PBEsol gives intermetallic HfMoNi in Imma, No. 74 ((001) in-plane biaxial strain of -1.5%) a density of states within about 0.2 eV of the Fermi energy of 1.001 states/eV per atom, a ΔE vs. the undeformed cell of 6.291 meV/atom and an avg. in-plane stress (+ = tension) of -4.535 GPa.
rVV10 gives ordered AlAs0.5Sb0.5 in P-4m2, No. 115 (uniaxially strained by -3% along [100]) a m_h* (harmonic average over directions) of 0.180 m0.
MACE-MPA-0 (machine-learned potential) gives Sc5NiSb3 (scandium nickel antimonide) in P63/mcm, No. 193 a lowest zone-centre optic mode frequency (negative when imaginary) of -38.38 1/cm.
PBEsol gives Pb3Ti2SnO9 (lead titanium tin oxide) in P4mm, No. 99 a m_h* (harmonic average over directions) of 0.574 m0.